trigonal CaCdCoF₆ (P3̄1c) | r2SCAN+U | EFG Vzz (Co): 9.58 ×10²¹ V/m² | asymmetry parameter of the electric field gradient at Co: 0.00 | absolute value of eQV_zz/h at the cobalt nucleus: 97.3 MHz | highest-frequency Co NQR line: 20.9 MHz | EFG Vzz (F): 7.01 ×10²¹ V/m² | asymmetry parameter of the electric field gradient at F: 0.60